Computed values

The reaction acetone → C3H6O* (in which the surface's O-Si bond parts) on amorphous SiO$_{2}$ with 4.1 OH/nm² (1.45 nm² supercell) was studied in r2SCAN+rVV10 (remark: this method missed its lab check on barriers; one patch of a glass that a learned potential made; the slab has a lower form), where its barrier height measured from the adsorbed state equals 1.97 eV and its ΔE$_{TS}$ (vs. separated reactants) equals 0.81 eV.